Compound; System; Theory; Remark; Initial-state Ga 1s core-level binding energy shift relative to the Ga average in the defect-free film [eV]; Ga 1s binding energy shift in the initial-state approximation, relative to the same atom without the defect [eV]
amorphous oxide with a metal composition of In:Ga:Zn = 1:4:1; "Ga atom (bonded to 4 O; 2.96 Å from the defect) at an O vacancy (charge +2; the missing O was bonded to 2 Ga and 1 Zn; nearest metals Ga at 1.6 Å, Ga at 2.4 Å, Zn at 2.7 Å, Ga at 3.0 Å and Ga at 3.5 Å)"; r2SCAN meta-GGA; "not checked against measurements; a learned potential made the glass; includes a lasting rearrangement of the glass; without the cell's charged background, about 0.2 eV higher per unit of positive charge; with the core hole its sign may differ"; 0.10; 0.30
amorphous gallium zinc oxide with an atomic Ga:Zn ratio of 5:1; "Ga atom (bonded to 4 O; 3.93 Å from the defect) at interstitial H (charge -1; as a hydroxyl; nearest metals Ga at 2.5 Å, Ga at 2.8 Å, Ga at 2.8 Å, Ga at 2.8 Å and Zn at 3.2 Å)"; r2SCAN meta-GGA; "not checked against measurements; a learned potential made the glass; metals trap two of the electrons; without the cell's charged background, about 0.2 eV higher per unit of positive charge; with the core hole its sign may differ"; -0.19; -0.24
amorphous indium gallium oxide with an atomic In:Ga ratio of 1:5; "Ga atom (bonded to 4 O; to 5 O without the defect; 2.26 Å from the defect) at an O vacancy (charge +2; the missing O was bonded to 3 Ga; nearest metals Ga at 2.2 Å, Ga at 2.3 Å, Ga at 2.3 Å, Ga at 3.4 Å and In at 3.4 Å)"; r2SCAN meta-GGA; "not checked against measurements; a learned potential made the glass; without the cell's charged background, about 0.2 eV higher per unit of positive charge; with the core hole its sign may differ"; 0.26; 0.53